Simulation summary

We ran the study of a defect (r²SCAN, against HSE06's band edges) on a Cl<sub>i</sub> center in InBi<sub>3</sub>O<sub>6</sub> (R-3) and found that its defect's formation energy in mid-gap, under the growth that favours it is 1.94 eV and its interstitial's formation energy in mid-gap, from its element is 0.19 eV.
We ran r²SCAN+rVV10 on Al<sub>2</sub>BeSiN<sub>4</sub> (I-42m) and found that its volume is 9 Å³/atom.
When In<sub>16</sub>BeCd<sub>7</sub>Br<sub>32</sub> (C2/m) is calculated with HSEsol, the formation energy is -0.8 eV/atom.
We ran r2SCAN on the (11-21) surface of NbAs (P-6m2) and found that its surface energy is 2.1 J/m2.
When an O<sub>i</sub> center in In<sub>2</sub>TiZr<sub>9</sub> (P4/mmm) is calculated with r2SCAN, the binding energy of one added O atom is 6.07 eV, the volume that one added O atom takes up is 1.2 Å³ and the change of the cell's net moment with one O atom added is 0.00 μB.
We ran r²SCAN+U on double perovskite MoMnSr<sub>2</sub>O<sub>6</sub> (P2<sub>1</sub>/c) and found that its energy of a vacancy of O in a face is 3.19 eV.
We ran r2SCAN on the dilute limit of Cr doping in CrSc<sub>15</sub>C<sub>8</sub> (P3m1) and found that its heat of solution of the dopant is 0.92 eV, its heat of solution of the dopant at saturation is 0.92 eV, its change of volume by one atom of the dopant is -6.9 Å³ and its binding energy of the dopant with a vacancy is 0.10 eV.
When Mg15TiSi8O32 (R-3m) is calculated with r²SCAN0, the volume is 9 Å³/atom.
We ran r2SCAN on GaPt<sub>4</sub>Mg<sub>3</sub> (R3) and found that its volume is 16 Å³/atom.
We ran r2SCAN on SmSbO<sub>4</sub> (samarium orthoantimonate) (P2<sub>1</sub>/c) and found that its density is 7.14 g/cm³ and its energy above competing phases is -64 meV/atom.
We ran r2SCAN on chalcopyrite AgTlS<sub>2</sub> and found that its formation energy is -0.2 eV/atom.
When Ir<sub>7</sub>FeMg<sub>8</sub>F<sub>48</sub> (R-3) is calculated with r2SCAN, the shear modulus is 26 GPa and the Young's modulus is 61 GPa.
We ran HSE06 on Li<sub>4</sub>OBr<sub>2</sub> (I4/mmm) and found that its calculated least direct gap is 6.26 eV.
We ran optB86b-vdW on PbSb<sub>4</sub>Te<sub>7</sub> (P-3m1) and found that its volume is 33 Å³/atom.
We ran HSE06 on BeZn<sub>2</sub>O<sub>3</sub> (Cmc2<sub>1</sub>) and found that its calculated least direct gap is 3.97 eV.
We ran r²SCAN+rVV10 on Nb3VTe8 (P-6m2) and found that its density is 6.91 g/cm³, its energy above competing phases is 38 meV/atom, its cohesive energy is 4.28 eV/atom and its states at Fermi level is 0.41 per eV per atom.